First-principles data

adsorbate-free W (110) facet, surface W atom (bonded to 2 H and 10 W, and to 2 C of the adsorbate; 0.2 Å above the adsorbate-free surface's top heavy atom) beside intact adsorbed (2,4-dimethylpentadienyl)(ethylcyclopentadienyl)ruthenium, adsorbed at a surface density of 0.88 × 10¹⁴ per cm² by RPBE ΔSCF on r²SCAN+rVV10 geometries (remark: its lab check passed, but had no case like this; partly dissociated, with a bond stretched by over 18%) -> core-level W 4f7/2 binding energy (from the Fermi level, calibrated to one measured line) 31.61 eV, core-level W 4f7/2 binding-energy shift (relative to the substrate's own line) 0.22 eV